We ran r2SCAN+rVV10 on orthorhombic RbSO2Br (space group Pmmn, orthorhombic) and found that its S quadrupolar coupling constant CQ (absolute value) is 29.1 MHz, its highest nuclear quadrupole resonance frequency of sulfur is 15.2 MHz, its electric field gradient Vzz at Br is 18.4 ×10²¹ V/m², its electric field gradient asymmetry η at the bromine nucleus is 0.43, its Br quadrupolar coupling constant CQ (absolute value) is 138 MHz and its highest nuclear quadrupole resonance frequency of bromine is 71.0 MHz. When Sc9In2Ga (space group P4/mmm) is calculated with r2SCAN, the Ga quadrupolar coupling constant CQ (absolute value) is 2.45 MHz and the highest nuclear quadrupole resonance frequency of gallium is 1.22 MHz. We ran r2SCAN on monoclinic RuCoLa2 (space group P21/m, monoclinic) and found that its Ru quadrupolar coupling constant CQ (absolute value) is 79.2 MHz and its highest nuclear quadrupole resonance frequency of ruthenium is 21.3 MHz. We ran r2SCAN on LiSrP3O9 (space group P-1) and found that its Sr quadrupolar coupling constant CQ (absolute value) is 55.9 MHz and its highest nuclear quadrupole resonance frequency of strontium is 9.27 MHz. We ran r2SCAN on hexagonal Ir6CrV (space group P-6m2, hexagonal) and found that its Cr quadrupolar coupling constant CQ (absolute value) is 2.96 MHz and its highest nuclear quadrupole resonance frequency of chromium is 1.48 MHz. We ran r2SCAN+U on orthorhombic MgCu2K3F9 (space group Pmmm, orthorhombic) and found that its Mg quadrupolar coupling constant CQ (absolute value) is 4.44 MHz and its highest nuclear quadrupole resonance frequency of magnesium is 1.28 MHz. When triclinic C12H13ClN2OS (space group P-1, triclinic) is calculated with r2SCAN+rVV10, the S quadrupolar coupling constant CQ (absolute value) is 33.4 MHz, the highest nuclear quadrupole resonance frequency of sulfur is 18.4 MHz, the electric field gradient Vzz at Cl is 35.4 ×10²¹ V/m², the electric field gradient asymmetry η at the chlorine nucleus is 0.12, the Cl quadrupolar coupling constant CQ (absolute value) is 69.9 MHz and the highest nuclear quadrupole resonance frequency of chlorine is 35.1 MHz. We ran r2SCAN on orthorhombic Ga5ZnMg2 (space group Pbam, orthorhombic) and found that its Zn quadrupolar coupling constant CQ (absolute value) is 1.54 MHz and its highest nuclear quadrupole resonance frequency of zinc is 0.460 MHz. We ran r2SCAN+rVV10 on Cs3RbMg2Cl8 (space group P-3m1) and found that its Mg quadrupolar coupling constant CQ (absolute value) is 5.56 MHz and its highest nuclear quadrupole resonance frequency of magnesium is 1.67 MHz. We ran r2SCAN+U on PrCrO4 (space group I41/amd) and found that its O quadrupolar coupling constant CQ (absolute value) is 3.18 MHz and its highest nuclear quadrupole resonance frequency of oxygen is 0.882 MHz. We ran r2SCAN+rVV10 on monoclinic C7H5CaNO5 (space group P21/c, monoclinic) and found that its N quadrupolar coupling constant CQ (absolute value) is 4.30 MHz and its highest nuclear quadrupole resonance frequency of nitrogen is 3.49 MHz. When tetragonal ZnRuNiTa (space group I-4m2, tetragonal) is calculated with r2SCAN, the Ni quadrupolar coupling constant CQ (absolute value) is 0.951 MHz, the highest nuclear quadrupole resonance frequency of nickel is 0.475 MHz, the electric field gradient Vzz at Ru is 1.57 ×10²¹ V/m², the electric field gradient asymmetry η at the ruthenium nucleus is 0.00, the Ru quadrupolar coupling constant CQ (absolute value) is 17.5 MHz and the highest nuclear quadrupole resonance frequency of ruthenium is 5.24 MHz. We ran r2SCAN+rVV10 on tetragonal Au3PdSr2Sb4 (space group P-4m2, tetragonal) and found that its Pd quadrupolar coupling constant CQ (absolute value) is 14.1 MHz and its highest nuclear quadrupole resonance frequency of palladium is 4.24 MHz. When La2MgPd3Ga4 (space group P-4m2) is calculated with r2SCAN, the Mg quadrupolar coupling constant CQ (absolute value) is 2.10 MHz and the highest nuclear quadrupole resonance frequency of magnesium is 0.629 MHz. We ran r2SCAN+rVV10 on monoclinic Re2RbO4F7 (space group P2/c, monoclinic) and found that its Re quadrupolar coupling constant CQ (absolute value) is 1579 MHz and its highest nuclear quadrupole resonance frequency of rhenium is 468 MHz. We ran r2SCAN on hexagonal GaZnCa (space group P63/mmc, hexagonal) and found that its Zn quadrupolar coupling constant CQ (absolute value) is 24.8 MHz, its highest nuclear quadrupole resonance frequency of zinc is 7.45 MHz, its electric field gradient Vzz at Ga is 11.6 ×10²¹ V/m², its electric field gradient asymmetry η at the gallium nucleus is 0.00, its Ga quadrupolar coupling constant CQ (absolute value) is 47.8 MHz and its highest nuclear quadrupole resonance frequency of gallium is 23.9 MHz. When monoclinic Cu2Na3RbP2 (space group Pm, monoclinic) is calculated with r2SCAN, the Cu quadrupolar coupling constant CQ (absolute value) is 52.7 MHz and the highest nuclear quadrupole resonance frequency of copper is 26.5 MHz. When orthorhombic Mg2CuBaSe4 (space group Cmcm, orthorhombic) is calculated with r2SCAN, the Cu quadrupolar coupling constant CQ (absolute value) is 14.4 MHz, the highest nuclear quadrupole resonance frequency of copper is 8.16 MHz, the electric field gradient Vzz at Mg is 0.52 ×10²¹ V/m², the electric field gradient asymmetry η at the magnesium nucleus is 0.20, the Mg quadrupolar coupling constant CQ (absolute value) is 2.50 MHz and the highest nuclear quadrupole resonance frequency of magnesium is 0.744 MHz. We ran r2SCAN on GdYCu2O2S2 (space group P4mm) and found that its O quadrupolar coupling constant CQ (absolute value) is 0.738 MHz and its highest nuclear quadrupole resonance frequency of oxygen is 0.220 MHz. When orthorhombic AlMgB14 is calculated with r2SCAN, the Al quadrupolar coupling constant CQ (absolute value) is 11.6 MHz and the highest nuclear quadrupole resonance frequency of aluminum is 3.10 MHz. We ran r2SCAN+U on orthorhombic SnCoMgO4 (space group Imma, orthorhombic) and found that its Co quadrupolar coupling constant CQ (absolute value) is 107 MHz, its highest nuclear quadrupole resonance frequency of cobalt is 21.5 MHz, its electric field gradient Vzz at Sn is -9.07 ×10²¹ V/m² and its electric field gradient asymmetry η at the tin nucleus is 0.70. When orthorhombic Sc2BaS4 (space group Cmcm, orthorhombic) is calculated with r2SCAN, the Sc quadrupolar coupling constant CQ (absolute value) is 16.5 MHz and the highest nuclear quadrupole resonance frequency of scandium is 3.47 MHz. We ran r2SCAN+rVV10 on monoclinic Ga2LaBr5 (space group C2/c, monoclinic) and found that its Ga quadrupolar coupling constant CQ (absolute value) is 8.22 MHz and its highest nuclear quadrupole resonance frequency of gallium is 4.26 MHz. We ran r2SCAN on Nb2V3W (space group R-3m) and found that its V quadrupolar coupling constant CQ (absolute value) is 1.32 MHz, its highest nuclear quadrupole resonance frequency of vanadium is 0.270 MHz, its electric field gradient Vzz at W is 25.5 ×10²¹ V/m² and its electric field gradient asymmetry η at the tungsten nucleus is 0.00.